Q: What does r2SCAN give for hydrogen in an interstitial position in alpha-quartz SiO2 in P3221 (in the q = +1 charge state)?
A: The Bader charge of O (one atom 1.0 Å from the defect's centre) is -1.56 e, the Bader charge of O (one atom 1.9 Å from the defect's centre) is -1.61 e, the Bader charge of Si (mean over 2 atoms 2.3 Å from the defect's centre) is 3.22 e, the Bader charge of O (one atom 2.5 Å from the defect's centre) is -1.61 e, the Bader charge of O (one atom 2.6 Å from the defect's centre) is -1.61 e and the Bader charge of O (one atom 2.7 Å from the defect's centre) is -1.62 e.